Computed values

r²SCAN predicts that V2IrO6 (P4_2/mnm) has a maximum local moment m_max of 0.61 μ_B, a J_s of 0.13 T, an absolute value of the spin polarization at E_F of 100 % and a ferromagnetic stabilization energy relative to the lowest competing magnetic order of 9 meV per magnetic atom.

diffusion Monte Carlo on cohesion (with LDA's fixed nodes, against r2SCAN) predicts that ZrF4 (P2_1/c) has a diffusion Monte Carlo correction to the cohesive energy of 0.10 eV/atom.

r²SCAN gives CdTiRbAs2 (I-4m2) a mass density of 4.81 g/cm³, an energy above the convex hull of competing phases of 122 meV atom⁻¹, a cohesive energy of the solid of 3.07 eV/atom and a N(E_F) of 0.56 per eV per atom.

r²SCAN gives GaPd4Fe7 (P-3m1) an enthalpy of formation of -0.12 eV/atom.

r²SCAN predicts that Hg2Cr2C (P-3m1) has a mass density of 11.36 g/cm³, an energy above the convex hull of competing phases of 59 meV atom⁻¹, a cohesive energy of the solid of 3.05 eV/atom and a N(E_F) of 0.35 per eV per atom.

r²SCAN gives AuCo2Ti6C6 (Cmme) (metal: Al, role: anode) an average discharge voltage to a 0.05 V cutoff vs. Al metal of 0.20 V, a gravimetric Al capacity (0.05 V lower cut-off) of 835 mAh/g and a relative volume change upon reaction with aluminum down to 0.05 V of 65 %.

AFQMC on the volume (with the RPA's size correction) predicts that Zn3Be3P4 (Pmm2) has an AFQMC equilibrium volume of 15.95 Å³ per atom, an AFQMC volume correction of 0.8 % and a B_AFQMC of 83 GPa.

r²SCAN predicts that AuNi2Fe (Cmcm) has a volume per atom of 12.7 Å³ per atom.

r²SCAN predicts that rock-salt ScSb (Fm-3m) has an exothermicity of the H2 uptake reaction of 0.11 eV per molecule and a first-step gravimetric H2 capacity of 1.81 %.

r²SCAN predicts that VTiLaO6 (P-1) (nonmagnetic calculation) has an enthalpy of formation of -3.25 eV/atom.

r2SCAN+rVV10 predicts that RhNa2SiSe5 (P-1) (nonmagnetic calculation) has a calculated energy gap of 0.00 eV.

HSE gives TiAlScSrO6 (P2_1) a calculated energy gap of 4.87 eV.

r²SCAN predicts that In3Al2N5 (Pna21) has a mass density of 5.70 g/cm³, an energy above the convex hull of competing phases of 569 meV atom⁻¹ and a cohesive energy of the solid of 3.98 eV/atom.

r2SCAN+rVV10 gives Sn3N2 (P-3m1) a mass density of 7.03 g/cm³, a cohesive energy of the solid of 3.93 eV/atom and a N(E_F) of 0.183 per eV per atom.

HSE predicts that Al6Be2O11 (P2_1) has a calculated direct band gap of 7.30 eV.

r2SCAN+rVV10 predicts that MgBaTe2 (Pnma) has an enthalpy of formation of -1.54 eV/atom.

r2SCAN+U predicts that Al9Fe21O40 (C2) has a mass density of 4.75 g/cm³ and an energy above the convex hull of competing phases of 45 meV atom⁻¹.

HSEsol gives Cs2SbCl6 (I4_1/amd) a magnetic moment of 0.00 μ_B/atom.

r²SCAN predicts that Ca2Ge2O8 (P-1) has a volume per atom of 14.3 Å³ per atom.

r²SCAN gives zircon-type YAsO4 an electronic part of the relative permittivity at the r²SCAN level of 3.34.

r2SCAN+rVV10 predicts that Fe3Tl2CsO6 (P2_1) has a calculated energy gap of 2.01 eV.

r²SCAN gives V3O4 (Fd-3m) an enthalpy of formation of -2.55 eV/atom.

r²SCAN gives PdSiTeO6 (P312) an enthalpy of formation of -1.46 eV/atom.

r²SCAN predicts that AlGa4As5 (R3m) has a magnetic moment of 0.00 μ_B/atom.